First-principles data

Sn₂Pb₂SO₃, two-dimensional (2D) nanosheet / PBEsol / ionization potential: 4.5 eV
Zr₂GeSi₃ (C2/m) / LDA (remark: doubtful: it includes the strain energy of another functional's geometry) / E_form: -0.7 eV atom⁻¹